rev-vdW-DF2 run on RuO adsorbed on Al-terminated RuAl(100) precovered with 20.5 O per nm², 1.07 nm² cell (remark: the surface itself rearranges; the layer rearranges into a higher form than its reference, and a lower one may exist; the layer has a lower arrangement that the search missed; may include a further rebuilding of the surface) finished: Bader charge on the adsorbate (net) = -1.93 e, Δφ on adsorption = -0.41 eV, highest unscaled harmonic adsorbate frequency ω_max = 686 1/cm
RPBE//rev-vdW-DF2 run on reaction Ru(CH2CHCH2)2(cod)(g) + 3/2 CH3OH(g) → Ru(s) + 14/3 CH3CHCH2(g) + 3/2 CO(g), cod: 1,5-cyclooctadiene (remark: this method missed its lab check, putting depositions too far uphill) finished: ΔE_rxn (electronic) = -0.80 eV, ΔG at 200 °C with each gas at 1 bar = -4.74 eV, ΔG at 300 °C with each gas at 1 bar = -5.49 eV, ΔG at 400 °C with each gas at 1 bar = -6.23 eV
PBEsol + a Boltzmann size-effect model run on C15 Al₂Y, averaged over orientations, single crystal with fully diffuse surfaces (remark: not checked against measurements; its bulk resistivity comes from a calculation that missed its lab check) finished: 295 K resistivity of a 5 nm-thick film = 52.6 micro-ohm cm, 295 K resistivity of a 10 nm-thick film = 43.3 micro-ohm cm, 295 K resistivity of a 20 nm-thick film = 38.6 micro-ohm cm, 295 K resistivity of a 50 nm-thick film = 35.8 micro-ohm cm
r²SCAN run on amorphous Si₃N₄ with one added Cu atom, charge -1, mean over cells' lowest sites (remark: a learned potential made the glass; the guest binds to a flaw of the glass in some cells) finished: Q_B(Cu) = 0.44 e, net spin magnetization = 0 Bohr magnetons
r2SCAN ΔSCF run on Si2N2O (Cmc21), vacancy of N, charge +1, atom: N with 3 Si at 1.70 to 1.75 Å, 2.7 Å from the defect (remark: such values missed their lab check) finished: N 1s XPS chemical shift relative to the defect-free host = 0.84 eV, N 1s BE shift due to initial-state effects, relative to the perfect lattice = 1.06 eV, screening contribution to the N 1s binding-energy shift with respect to the pristine crystal = -0.22 eV
scalar-relativistic PBE0 run on isolated neutral Ne–Sr atom pair, lowest electronic state found, classical scattering by the repulsive part of the potential, by centre-of-mass energy (remark: not checked against measurements) finished: elastic momentum-transfer cross section Q_m at 100 eV = 3.14 Å², elastic momentum-transfer cross section Q_m at 300 eV = 1.79 Å², elastic momentum-transfer cross section Q_m at 1000 eV = 0.883 Å², elastic momentum-transfer cross section Q_m at 3000 eV = 0.396 Å²
GGA-PBEsol run on Mo₅Si₃ (I4/mcm), vacancy-mediated Si self-diffusion jump, 3.33 Å jump with fractional vector 0.17, -0.17, -0.5, from the 8h Si site to an equivalent one (remark: not checked against measurements) finished: activation barrier for the jump = 3.02 eV
rev-vdW-DF2 run on Al(CH₃)₂Cl* dissociation into Al(CH₃)Cl* and CH₃* on the Al-terminated θ-CuAl₂(001) surface (remark: this method puts whole depositions too far uphill) finished: reaction energy E_rxn, non-interacting separate adsorbates = -0.08 eV
HSE06-D3(BJ)//r2SCAN+rVV10 run on Si(100)-(2×1), with one H on each dimer atom, etch step (*Si)SiCl3 → *SiCl + SiCl2(g) (SiCl2 leaving; once the site has reacted with 2 HCl), 1.18 nm² cell (remark: r2SCAN+rVV10 missed its lab check on desorption) finished: reaction energy to the separated products = 2.07 eV, product desorption energy = 0.52 eV
r2SCAN+rVV10 run on Sc-doped wurtzite AlN with Sc on 41.7% of cation sites, (0001) film at +3% biaxial strain, one quasi-random Al28Sc20N48 cell (remark: not checked against measurements) finished: lattice constant a = 3.407 Å, lattice parameter c = 4.681 Å
DD-PBE0 run on single N-for-O substitution in amorphous-phase In₂O₃, at an O site originally bonded to In at 2.17 Å, In at 2.18 Å, In at 2.29 Å, In at 2.37 Å, Fermi level at the conduction band minimum, against ½N2 and ½O2 (remark: a learned potential made the glass; not checked against measurements, and a related check on crystals missed; a single hole may be bound too weakly; one site in one model) finished: E_f (q = 0) = 4.67 eV
LAK on r2SCAN geometries run on amorphous InGaZnO4 (cooled at 270 K/ps), O atom (bonded to 2 In and 1 Ga at 1.80 to 2.19 Å), defect-free, quenched sample 5 (remark: such values missed their lab check; a learned potential made the glass) finished: electric quadrupole coupling constant C_Q of the O-17 nucleus = 3.79 MHz
LAK on r2SCAN geometries run on amorphous-phase Ga₂O₃, O atom (bonded to 3 Ga; 2.37 Å from the defect) at an O vacancy (charge +2; the missing O was bonded to 3 Ga; nearest metals Ga at 2.0 Å, Ga at 2.1 Å, Ga at 2.7 Å, Ga at 3.0 Å and Ga at 3.0 Å) (remark: such values missed their lab check; a learned potential made the glass) finished: electric quadrupole coupling constant C_Q of the O-17 nucleus = 5.30 MHz
r²SCAN run on tetragonal (P42/nmc) HfO2 with Al on 12.5% of the cation sites and compensating vacancies on 3.12% of the O sites, with the dopants filling adjacent cation planes in turn, normal to the polar phase's a axis, stress-free, Hf28Al4O62 cell (remark: not checked against measurements; the tetragonal cell is distorted, and is tetragonal only on average) finished: minimum pseudocubic lattice parameter = 5.022 Å, b_pc (a_pc ≤ b_pc ≤ c_pc) = 5.066 Å, longest pseudocubic lattice parameter = 5.153 Å
optB88-vdW//rev-vdW-DF2 run on the reaction Pt(MeCp)(CH3)3* → Pt(CH3)3* + (MeCp)* on Pt(111) (remark: this method puts whole depositions too far uphill) finished: reaction energy E_rxn, non-interacting separate adsorbates = -2.19 eV
HSE run on trigonal Te, O_Te (remark: an unsure finite-size correction; a charge may not be stable; spin-orbit coupling matters here, and is left out; this method missed its lab check) finished: ε(0/2−) − E_v = 0.49 eV, E_c − ε(0/2−) = 0.23 eV
HSE06 on r2SCAN geometries run on amorphous Ga-Zn oxide (Ga:Zn = 1:5), Zn atom (bonded to 3 O; 3.89 Å from the defect) at an O vacancy holding one H (charge +1; as H on metal; the missing O was bonded to 4 Zn; nearest metals Zn at 1.7 Å, Zn at 2.1 Å, Zn at 2.7 Å, Zn at 2.7 Å and Ga at 3.2 Å) (remark: such values missed their lab check; a learned potential made the glass) finished: ⁶⁷Zn C_Q = 52.4 MHz
r2SCAN+rVV10 run on free-standing (100) slab of monoclinic (P21/c) HfO₂ with 6 cation layers, in-plane lattice relaxed, with areas as cut, bare (remark: not checked against measurements) finished: average Bader charge per cation in cation layer 1 from each surface, both sides averaged = 2.57 e, average Bader charge per cation in cation layer 2 from each surface, both sides averaged = 2.64 e, average Bader charge per cation in cation layer 3 from each surface, both sides averaged = 2.65 e
ωB97M-V//ωB97X-D3(BJ) run on gas-phase bond fission of NiCl₂(AsH₃) yielding NiCl(AsH₃) + Cl (remark: not checked against measurements) finished: energy required to break the bond at T = 0 K = 2.96 eV
r2SCAN+rVV10 run on (0001) surface of β-Si₃N₄ with NH₂ and NH coverages of 6.0 and 6.0 nm⁻², C atom (in C6H19HfN4; bonded to 3 H and N; one of 2 alike) of the adsorbed product of the step N-Hf(NEtMe)3* + N2H4 → N-Hf(NEtMe)2(NHNH2)* + HNEtMe (earlier: Hf(NEtMe)4 binds at N-H and loses NEtMe as HNEtMe), coverage 0.67 per nm² (remark: the product may have lower forms) finished: shortest C–H bond = 1.09 Å, longest C–H bond = 1.10 Å, d(C–N) = 1.44 Å, height z (z = 0 at the top heavy atom of the adsorbate-free surface) = 4.4 Å
CCSD(T)//ωB97X-D3(BJ) run on dissociative attachment process e + MoCl(CO)₃ → Cl⁻ + Mo(CO)₃ in the gas phase (remark: not checked against measurements) finished: reaction threshold energy from thermochemistry at 0 K = 0.07 eV
DFT-LDA run on layered hexagonal (held flat) Al0.75Sc0.25N with B on 8.33% of the cation sites, clamped to the wurtzite phase's (0001) plane at -1% biaxial strain, one quasi-random Al32Sc12B4N48 cell (remark: not checked against measurements) finished: lattice constant a = 3.154 Å, lattice parameter c = 4.530 Å
rev-vdW-DF2 run on reaction of gaseous Pt(PF₃)₄ with 1/3 Si₃H₈(g) to give solid PtSi, 4 PF₃(g) and 4/3 H₂(g) (remark: this method missed its lab check, putting depositions too far uphill) finished: ΔE_rxn (electronic) = 0.10 eV, ΔG at 200 °C with each gas at 1 bar = -2.93 eV, ΔG at 300 °C with each gas at 1 bar = -3.49 eV, ΔG at 400 °C with each gas at 1 bar = -4.05 eV
PBEsol on r2SCAN+rVV10 geometries run on free-standing (111) slab of cubic (Fm-3m) ZrO₂ with 5 cation layers, in-plane lattice relaxed, with areas as cut, bare, held to its symmetry (remark: not checked against measurements; keeps its phase only while its symmetry is held) finished: surface energy γ (mean of both faces) = 0.87 J/m², excess energy over the monoclinic bulk crystal (space group P21/c) = 386.1 meV per cation, abs. face-to-face vacuum-level offset = 0.00 eV
HSE06 + Boltzmann transport with a constant mean free path run on LuAu4 (I4/m), r2SCAN structure (remark: the same calculation in r2SCAN missed its lab check) finished: apparent carrier concentration from the magnitude of the mean Hall coefficient at 295 K = 2.81 ×10²² cm⁻³, ratio of Hall mobility to mean free path (in nm) at 295 K = 1.36 cm² V⁻¹ s⁻¹
LC-ωPBE + transition-state theory with a kT/h prefactor run on dangling bond on an N atom bonded to two Si, near Si₃N₄/polar-GaN interfaces, 3.3 Å into the amorphous Si3N4 from interface 2, the N face, (000-1), of GaN against Si3N4, total charge 0, reaction: N• + H2 → N-H + H (remark: one path at one site in one model; the released atom ends up bonded, not free; more than one step, with one saddle converged; not checked against measurements) finished: common logarithm of the forward rate coefficient in s⁻¹, with zero-point correction, at 125 °C = 6.6, common logarithm of the forward rate coefficient in s⁻¹, with zero-point correction, at 400 °C = 9.4
PBE0-D3(BJ) run on gaseous [NbCl5]2 finished: shortest Nb-Cl bond length (center to ligand) = 2.256 Å, d_max(Nb-Cl), center to ligand = 2.557 Å, intrinsic atomic orbital charge on the central Nb = 1.26 e, net Bader charge on the Nb center = 2.47 e, distance between the two central atoms = 3.970 Å
HSE06 on r2SCAN geometries run on amorphous InGaZnO_x (In/Ga/Zn molar ratio 2/3/1), Ga atom (bonded to 4 O; 3.40 Å from the defect) at interstitial H (charge +1; as a hydroxyl; nearest metals Ga at 2.4 Å, Ga at 2.5 Å, Ga at 2.8 Å, Ga at 2.8 Å and In at 3.2 Å) (remark: such values missed their lab check; a learned potential made the glass) finished: ⁷¹Ga NMR quadrupolar coupling parameter C_Q = -28.5 MHz
RPBE + Boltzmann transport with electron-phonon scattering run on L11 PtCu (remark: the same calculation in r2SCAN missed its lab check) finished: electron-phonon resistivity at 295 K along [100] = 3.23 micro-ohm cm, ρ_ph along the c axis at 295 K = 4.97 micro-ohm cm, phonon-limited ρ (295 K, from direction-averaged σ) = 3.65 micro-ohm cm, phonon-limited electron mean free path at 295 K, calculated as ρλ divided by the phonon-limited resistivity = 24.6 nm
rev-vdW-DF2 on r2SCAN+rVV10 geometries run on fluorosilicate glass (SiOF) with 7% F (modelled as Si36F8O68), reaction Si-F + HF → Si-F + HF of one molecule with one Si-F bond, at one 1.59 Å bond picked for a low product, with the attacked Si bonded to 1 F and 3 O, and the leaving F to 1 Si (remark: not checked against measurements; the glass is a bond-switching model) finished: E(pre-reaction complex) − E(empty glass) − E(free molecule) = -0.33 eV
GGA-PBEsol run on zinc-blende BAs, C_As, charge -1 (remark: from a small supercell, whose images affect the defect strongly) finished: C-B bond length (4 nearest B atoms) = 1.72 Å, C–B stretching force constant for the 4 nearest B neighbors = 5.8 eV/Å²
r²SCAN run on Cu (Fm3̄m), in compression along [110], other stresses relaxed finished: compressive Cauchy stress at a compressive strain of 0.8% = 1.37 GPa, compressive Cauchy stress at a compressive strain of 2% = 3.77 GPa, compressive Cauchy stress at a compressive strain of 4% = 8.88 GPa, compressive Cauchy stress at a compressive strain of 6% = 15.4 GPa